DFT results

Within B2GP-PLYP-D3(BJ)//ωB97X-D3(BJ), the gas-phase dissociative electron attachment e⁻ + SiCl2(PMe3) → SiCl(PMe3) + Cl⁻ (remark: not checked against measurements) is found to have a 0 K thermochemical threshold energy of 0.68 eV.
Within harmonic transition-state theory on RPBE//rev-vdW-DF2, SiH2F2(ads) → SiH2F(ads) + F(ads) on Si-terminated NbSi2(10-12) is found to have a log10 of the forward rate constant in s⁻¹ at 200 °C of 7.0, a log10 of the forward rate constant in s⁻¹ at 300 °C of 8.0, a log10 of the forward rate constant in s⁻¹ at 400 °C of 8.7, a common logarithm of the rate constant of the back reaction in s⁻¹ per site, at 300 °C and unit coverages of 8.4 and a log10 of the reaction probability per gas-surface collision at 300 °C of -7.8.
Within HSE06 on r2SCAN geometries, an O atom (bonded to 1 In and 2 Zn; 3.22 Å from the defect) at an O vacancy (charge 0; the missing O was bonded to 2 In and 1 Ga; nearest metals In at 1.7 Å, Ga at 1.7 Å, In at 1.8 Å, Zn at 3.4 Å and In at 3.8 Å) in low-density amorphous structure of InGaZnO4 at 4.75 grams per cubic centimetre (remark: such values missed their lab check; a learned potential made the glass) is found to have a NQCC C_Q for ¹⁷O of 4.31 MHz.
Within r2SCAN-D4//ωB97X-D3(BJ), dissociative electron attachment to gas-phase SiH2F2 yielding SiHF2⁻ + H (remark: not checked against measurements) is found to have a 0 K thermochemical threshold energy of 2.36 eV.